Relaxed structures from a DFT study of interstitial C near the interface of Al2O3 on 4H-SiC(0001)

They can include metastable forms and reference structures, such as a clean host or a free molecule. Learned potentials proposed many of the starting structures, and made any amorphous part.

A periodic cell (Al100C151H8O162Si150, charge -1, net moment 1 μB), relaxed in HSE06:
571
Lattice="10.6706 11.0892 0 -11.5242 11.0892 0 0.2194 0.2714 24.2736" pbc="T T T"
C -3.356 11.872 0.127
C 7.741 11.874 0.128
C -0.781 3.072 0.228
C -3.793 3.735 0.219
C -4.62 6.643 0.23
C 0.429 8.197 0.215
C -5.52 9.613 0.185
C 5.578 9.615 0.185
C -1.206 14.158 0.222
C -4.218 14.822 0.211
C -7.25 15.511 0.175
C 3.847 15.515 0.183
C -5.045 17.732 0.221
C 0.004 19.286 0.205
C -2.85 19.99 0.246
C 0.048 0.08 0.289
C -7.675 7.505 0.279
C 3.423 7.504 0.278
C -2.427 8.899 0.258
C -8.518 10.468 0.272
C 2.58 10.467 0.277
C -0.379 11.167 0.293
C -6.359 12.592 0.317
C 4.739 12.595 0.325
C 2.206 2.325 0.372
C 1.284 5.225 0.372
C -1.645 5.967 0.434
C 1.78 13.413 0.375
C 0.857 16.313 0.366
C -2.069 17.055 0.424
Si -2.5 2.509 0.799
Si -6.366 6.179 0.773
Si 4.732 6.174 0.764
Si -4.211 8.387 0.798
Si 6.892 8.389 0.787
Si -5.048 11.34 0.808
Si 6.049 11.341 0.813
Si -2.925 13.597 0.793
Si -5.924 14.344 0.843
Si 0.451 1.829 0.887
Si -3.374 5.437 0.911
Si 1.698 7.005 0.874
Si -7.185 9.198 0.906
Si 3.914 9.197 0.91
Si -10.232 9.888 0.884
Si 0.867 9.888 0.892
Si -2.105 10.668 0.862
Si 8.993 10.669 0.858
Si 0.025 12.917 0.888
Si 5.173 14.347 0.853
Si -3.798 16.524 0.9
Si 1.27 18.093 0.868
Si 2.629 4.043 1.004
Si -1.191 7.688 0.997
Si -8.043 12.149 0.986
Si 3.055 12.149 0.991
Si 2.201 15.132 1.006
Si -1.615 18.777 0.986
Si -0.398 4.73 1.061
Si -0.824 15.817 1.054
C -2.504 2.511 2.729
C -6.365 6.215 2.708
C 4.734 6.203 2.692
C -4.195 8.426 2.715
C 6.914 8.425 2.698
C -5.062 11.372 2.724
C 6.035 11.373 2.73
C -2.929 13.598 2.723
C -5.926 14.342 2.745
C 0.484 1.795 2.779
C 2.613 4.015 2.849
C -3.37 5.461 2.795
C 1.747 6.959 2.779
C -1.22 7.697 2.849
C -7.213 9.195 2.778
C 3.89 9.19 2.784
C -10.189 9.916 2.774
C 0.909 9.917 2.781
C -2.08 10.657 2.758
C 9.017 10.657 2.755
C -8.058 12.137 2.828
C 3.039 12.138 2.834
C 0.058 12.884 2.78
C 5.17 14.348 2.756
C -3.793 16.545 2.782
C 1.32 18.048 2.772
C -1.642 18.785 2.838
C -0.384 4.732 2.889
C 2.186 15.106 2.85
C -0.809 15.82 2.883
Si 5.2 7.919 3.335
Si -1.235 1.292 3.396
Si -2.106 4.224 3.437
Si -5.084 4.985 3.394
Si 3.046 5.75 3.417
Si -2.94 7.194 3.413
Si -5.916 7.938 3.359
Si -8.916 8.683 3.41
Si 2.181 8.684 3.421
Si -0.802 9.432 3.425
Si -3.787 10.15 3.377
Si 7.311 10.148 3.378
Si -6.76 10.901 3.413
Si 4.337 10.901 3.423
Si -9.775 11.638 3.418
Si 1.322 11.639 3.425
Si -1.66 12.381 3.397
Si -4.636 13.103 3.363
Si 6.459 13.105 3.372
Si -7.615 13.868 3.435
Si 3.481 13.869 3.441
Si -2.53 15.31 3.43
Si -5.505 16.066 3.381
Si 2.617 16.841 3.415
Si -3.36 18.277 3.4
Si -1.23 20.52 3.417
Si 0.906 3.502 3.464
Si 0.059 6.47 3.469
Si 0.479 14.591 3.464
Si -0.367 17.557 3.459
C 5.216 7.9 5.218
C -1.233 1.292 5.293
C 0.91 3.503 5.336
C -2.093 4.236 5.32
C 3.048 5.735 5.308
C 0.06 6.468 5.341
C -2.938 7.203 5.303
C -5.922 7.942 5.268
C -8.912 8.684 5.3
C 2.186 8.689 5.316
C -0.802 9.435 5.309
C 7.306 10.147 5.278
C -3.795 10.151 5.273
C -6.777 10.899 5.297
C 4.313 10.897 5.312
C -9.771 11.64 5.303
C 1.321 11.647 5.31
C -1.659 12.383 5.295
C -4.642 13.101 5.268
C 6.449 13.106 5.278
C -7.624 13.858 5.315
C 3.47 13.863 5.32
C 0.483 14.595 5.336
C -2.513 15.319 5.314
C -5.492 16.056 5.273
C 5.592 16.076 5.291
C 2.618 16.832 5.304
C -0.363 17.553 5.331
C -3.348 18.277 5.285
C -1.228 20.52 5.303
Si 0.474 1.779 5.936
Si 2.62 4.007 5.94
Si -0.379 4.738 5.947
Si -3.37 5.479 5.926
Si -6.346 6.225 5.924
Si 4.769 6.197 5.917
Si -1.227 7.709 5.939
Si -4.221 8.433 5.918
Si 6.9 8.414 5.909
Si 3.944 9.124 5.862
Si -7.202 9.173 5.919
Si -2.098 10.659 5.918
Si 9.006 10.655 5.92
Si -5.071 11.381 5.911
Si 6.022 11.377 5.922
Si -8.061 12.131 5.924
Si 3.022 12.137 5.942
Si 0.044 12.874 5.946
Si -2.949 13.601 5.926
Si 8.146 13.601 5.928
Si -5.908 14.339 5.916
Si 5.181 14.348 5.928
Si 2.191 15.107 5.938
Si -0.804 15.827 5.945
Si -3.789 16.559 5.919
Si 1.34 18.053 5.943
Si -1.649 18.789 5.926
Si 0.478 21.004 5.93
Si 1.771 6.965 5.955
Si 0.903 9.931 5.95
C 4.2 8.857 7.656
C 0.474 1.78 7.817
C 2.616 3.997 7.822
C -0.379 4.739 7.825
C -3.358 5.487 7.804
C 4.8 6.107 7.796
C 1.778 6.965 7.831
C -1.22 7.719 7.815
C -4.226 8.433 7.804
C 6.977 8.389 7.789
C -7.21 9.178 7.813
C 0.802 9.969 7.824
C -2.146 10.671 7.798
C 9.005 10.659 7.804
C -5.095 11.373 7.794
C 5.997 11.363 7.803
C -8.069 12.133 7.804
C 2.976 12.248 7.814
C 0.029 12.894 7.831
C -2.961 13.605 7.813
C 8.139 13.602 7.813
C -5.901 14.314 7.8
C 5.179 14.35 7.814
C 2.178 15.151 7.818
C -0.804 15.836 7.825
C -3.77 16.557 7.799
C 4.328 17.319 7.81
C 1.342 18.061 7.823
C -1.623 18.79 7.801
C 0.481 21.004 7.811
Si -0.821 3.005 8.435
Si -1.653 5.997 8.444
Si -2.525 8.937 8.441
Si -8.491 10.417 8.448
Si -0.467 11.169 8.441
Si -3.417 11.885 8.439
Si 7.697 11.873 8.443
Si -6.355 12.61 8.421
Si 4.715 12.615 8.447
Si -9.341 13.366 8.445
Si -1.26 14.111 8.439
Si -7.178 15.528 8.438
Si 3.901 15.595 8.438
Si -2.077 17.08 8.442
Si 0.061 19.279 8.448
Si -2.9 20.006 8.438
Si -0.807 22.229 8.431
Si 1.333 5.234 8.459
Si -4.633 6.71 8.451
Si 3.534 7.317 8.454
Si 0.497 8.218 8.476
Si 5.711 9.595 8.455
Si -5.503 9.656 8.456
Si 1.731 13.462 8.459
Si -4.213 14.858 8.451
Si 6.884 14.865 8.451
Si 0.897 16.351 8.46
Si -5.043 17.772 8.452
Si 3.044 18.545 8.451
C 3.506 9.504 8.707
Si 2.3 10.728 8.65
C -0.838 2.994 10.313
C -1.64 6.014 10.313
C -4.63 6.709 10.333
C 3.467 7.362 10.343
C -2.535 8.95 10.319
C 8.577 8.94 10.317
C -0.452 11.161 10.319
C -3.444 11.887 10.335
C 7.674 11.879 10.338
C -6.362 12.636 10.292
C 4.716 12.649 10.319
C -1.279 14.103 10.317
C -7.193 15.555 10.331
C 3.902 15.595 10.33
C -2.07 17.105 10.314
C -5.056 17.786 10.342
C 3.027 18.543 10.347
C 0.055 19.275 10.341
C -0.808 22.218 10.312
C 1.318 5.208 10.36
C 0.491 8.204 10.372
C 5.623 9.641 10.351
C -5.52 9.654 10.361
C -8.495 10.433 10.353
C -9.338 13.374 10.354
C 1.733 13.461 10.371
C -4.212 14.893 10.365
C 6.898 14.896 10.361
C 0.889 16.339 10.364
Si 3.765 9.235 10.642
C 2.407 10.643 10.554
Si 0.462 1.771 10.894
Si 2.624 4.009 10.938
Si -0.412 4.733 10.934
Si -2.148 10.679 10.914
Si 8.984 10.661 10.899
Si 0.019 12.885 10.903
Si -2.989 13.605 10.897
Si 8.118 13.595 10.897
Si -5.906 14.348 10.914
Si 5.201 14.365 10.907
Si -0.842 15.835 10.941
Si 4.339 17.321 10.937
Si 0.47 20.989 10.947
Si -3.31 5.55 11.028
Si 4.769 6.201 10.961
Si 1.767 6.925 10.958
Si -1.24 7.736 10.962
Si -4.228 8.424 10.994
Si 6.865 8.418 11.007
Si -7.229 9.174 10.952
Si 0.809 9.952 11.028
Si -5.144 11.384 10.976
Si 5.947 11.361 10.97
Si -8.047 12.163 10.955
Si 2.189 15.154 10.952
Si -3.738 16.636 11.031
Si 1.319 18.041 10.965
Si -1.667 18.825 10.957
Si 3.006 12.269 11.052
H 0.484 1.722 12.37
H 0.053 12.817 12.378
H 4.313 17.301 12.427
O -0.517 4.673 12.517
H 4.771 6.135 12.452
O 3.625 9.261 12.471
O 9.073 10.746 12.535
O -2.063 10.752 12.546
O -0.938 15.754 12.524
O 2.781 4.025 12.622
O 1.829 6.873 12.625
O -1.373 7.897 12.616
O -4.2 8.283 12.592
O 6.923 8.265 12.604
O -7.363 9.265 12.605
O -5.37 11.422 12.604
O 5.697 11.376 12.593
O -7.9 12.259 12.633
O 8.01 13.54 12.563
O -3.105 13.55 12.56
O -5.908 14.279 12.588
O 5.233 14.331 12.579
O 2.381 15.173 12.629
O 1.398 17.998 12.626
O -1.768 18.996 12.613
O 0.452 20.8 12.592
O -3.1 5.713 12.659
O 0.749 9.706 12.661
O 3.23 12.379 12.718
O -3.502 16.785 12.664
Al 4.185 10.754 13.384
Al -2.995 7.428 13.55
Al -6.869 10.839 13.472
Al -7.496 14.012 13.543
Al 3.675 14.075 13.549
Al 2.07 8.511 13.602
Al -2.17 15.194 13.648
Al -3.394 18.511 13.552
Al -1.72 4.126 13.663
Al -0.948 9.435 13.692
Al 9.129 12.157 13.735
Al 1.585 19.598 13.66
Al -1.373 20.548 13.674
Al -1.987 12.133 13.761
Al -4.624 13.472 13.756
Al 6.493 13.509 13.783
Al 2.553 5.434 13.915
Al 2.119 16.522 13.937
O -0.769 2.634 14.137
O -1.215 13.704 14.136
O 10.454 11.135 14.415
O -0.7 11.107 14.466
O -3.324 3.803 14.598
O -2.411 8.896 14.617
O -8.382 10.147 14.598
O 2.724 10.112 14.574
O -3.595 12.132 14.604
O 7.528 12.139 14.596
O -6.392 13.056 14.635
O -3.788 14.871 14.592
O -2.821 19.998 14.612
O 3.933 4.399 14.723
O 2.886 7.088 14.712
O 4.8 13.197 14.682
O 3.515 15.531 14.732
O 2.438 18.186 14.723
O 0.491 8.827 14.805
O 0.052 19.907 14.77
Al -10.031 11.027 14.872
Al 1.025 10.956 14.875
O -9.517 12.741 14.898
O 1.527 12.672 14.939
O 1.274 4.546 14.957
O 0.842 15.61 14.961
Al 0.706 2.796 15.06
O -1.313 5.249 15.055
O -5.966 10.487 15.147
O 5.099 10.564 15.142
Al 0.262 13.85 15.063
O -1.752 16.305 15.05
O -3.477 6.823 15.242
O -3.879 17.912 15.24
Al -3.12 5.157 15.732
Al -3.55 16.233 15.719
Al -4.427 11.192 15.784
Al 6.678 11.203 15.768
Al 0.158 5.491 15.978
Al -0.28 16.558 15.975
Al -7.292 9.624 16.066
Al 3.802 9.643 16.061
Al -2.952 8.384 16.221
Al -6.796 12.465 16.236
Al 4.331 12.454 16.204
Al -3.373 19.48 16.213
Al -7.089 15.482 16.41
Al 4.023 15.474 16.414
Al 2.843 7.176 16.466
Al 2.403 18.253 16.479
O -0.144 2.401 16.643
O 0.981 6.898 16.618
Al 0.372 8.622 16.617
O -10.527 10.673 16.629
O 0.532 17.982 16.597
Al -0.06 19.713 16.591
O 0.556 10.645 16.654
O -0.596 13.483 16.651
O -6.58 8.015 16.828
O 4.534 8.03 16.806
O -8.801 8.883 16.848
O -5.308 15.468 16.767
O 5.806 15.472 16.775
O 2.313 8.891 16.863
O -3.737 10.021 16.897
O 7.353 10.019 16.879
O -5.139 12.476 16.899
O 5.976 12.464 16.913
O -7.641 11.126 17.032
O 3.449 11.143 17.031
O -7.487 13.863 17.13
O 3.626 13.853 17.118
O -1.402 8.444 17.167
O -1.822 19.558 17.153
O -2.198 5.082 17.324
O 3.255 5.547 17.261
O -2.636 16.164 17.32
O 2.822 16.625 17.262
Al 0.227 0.949 17.56
O 0.355 4.71 17.637
Al -0.209 12.025 17.551
O -0.079 15.795 17.64
O -3.813 7.453 17.717
Al -4.687 14.042 17.695
Al 6.415 14.035 17.698
O -4.236 18.546 17.71
Al -1.058 3.58 17.758
Al -1.494 14.664 17.764
Al -9.189 10.439 17.862
Al 1.911 10.446 17.865
O -3.008 13.727 18.1
O 8.1 13.731 18.096
Al -5.476 7.785 18.202
Al 5.624 7.793 18.191
Al 1.886 5.174 18.411
Al -2.456 6.492 18.363
O -9.69 12.186 18.387
O 1.394 12.189 18.387
Al 1.458 16.245 18.413
Al -2.889 17.576 18.357
O -1.456 11.238 18.547
O 9.647 11.238 18.539
Al 2.849 13.183 18.548
O 0.576 9.051 18.64
Al -8.253 13.197 18.572
O 0.151 20.155 18.631
Al -3.968 10.315 18.684
Al 7.122 10.324 18.67
O -5.55 9.484 18.892
O 5.543 9.49 18.886
Al -1.2 9.062 18.989
Al -1.629 20.163 18.975
O -0.471 2.63 19.245
O 2.376 3.555 19.202
O 1.953 14.631 19.193
O -8.399 9.986 19.348
O -0.911 13.727 19.257
O -1.281 7.24 19.436
O 2.688 10.001 19.36
Al -2.382 12.559 19.406
Al 8.718 12.559 19.401
O -5.37 14.553 19.365
O 5.732 14.551 19.368
O -1.711 18.334 19.421
O -5.742 6.461 19.516
O 5.358 6.466 19.51
O -6.931 12.276 19.484
O 4.168 12.276 19.484
O -2.906 9.305 19.621
O 8.187 9.314 19.607
O -4.16 11.902 19.556
O 6.944 11.906 19.552
O 1.698 6.43 19.69
Al -6.791 10.468 19.673
Al 4.303 10.469 19.676
O 1.27 17.513 19.681
O -2.969 5.521 19.767
Al 1.781 8.418 19.845
O -3.396 16.609 19.763
Al 1.351 19.506 19.84
Al -4.624 5.119 19.945
Al -5.053 16.211 19.941
Al 1.011 2.839 20.117
Al 0.588 13.917 20.107
Al -5.61 13.139 20.455
Al 5.484 13.14 20.457
O -7.728 8.118 20.62
O 3.381 8.129 20.612
Al -1.674 6.288 20.932
Al -2.096 17.382 20.922
O -0.89 9.698 20.97
O -1.32 20.793 20.956
Al -6.672 6.885 21.061
Al 4.428 6.889 21.057
O -10.011 12.459 21.052
O 1.084 12.454 21.056
O 0.681 4.176 21.203
O -1.915 12.243 21.21
O 9.184 12.248 21.206
O 0.265 15.258 21.197
Al 1.504 5.808 21.432
Al -2.581 9.187 21.42
Al 8.515 9.192 21.406
O -6.59 10.316 21.438
O 4.509 10.322 21.441
Al 1.081 16.893 21.425
O 1.37 9.075 21.533
Al -0.378 11.353 21.504
Al 10.721 11.355 21.499
O 0.939 20.179 21.525
O 3.424 5.47 21.608
O -7.108 13.64 21.613
O 3.991 13.64 21.617
O 2.998 16.555 21.61
O -0.079 6.837 21.742
O -2.819 7.399 21.722
O -0.5 17.93 21.729
O -3.243 18.493 21.711
O -4.651 5.145 21.784
O -4.323 13.428 21.792
O 6.773 13.427 21.795
O -5.075 16.237 21.779
O -5.372 7.869 21.859
O 5.727 7.873 21.855
O -1.853 4.693 22.02
Al -8.073 9.325 22.046
Al 3.027 9.328 22.048
O -3.836 10.354 21.976
O 7.264 10.356 21.973
O -2.274 15.784 22.012
Al -8.544 12.53 22.136
Al 2.554 12.529 22.136
Al -3.273 12.027 22.386
Al 7.826 12.03 22.384
Al -3.443 3.955 22.526
Al -0.01 8.522 22.538
Al -5.352 9.587 22.494
Al 5.747 9.591 22.494
Al -3.865 15.046 22.518
Al -0.436 19.612 22.53
Al -4.215 6.78 22.576
Al -7.586 15.15 22.622
Al 3.513 15.149 22.627
Al -4.637 17.873 22.568
Al -0.259 4.217 22.745
Al -0.681 15.299 22.736
O -8.339 10.959 23.046
O 2.758 10.959 23.049
O -7.563 8.057 23.142
O 3.534 8.057 23.142
O -1.74 9.14 23.135
O -11.14 11.438 23.15
O -2.161 20.234 23.123
O 2.607 2.812 23.192
O 1.228 5.261 23.232
O -0.043 11.429 23.154
O 2.182 13.901 23.195
O 0.799 16.351 23.227
H -6.166 12.855 23.497
H 4.932 12.862 23.505
H -1.374 6.287 23.62
H -1.795 17.373 23.61
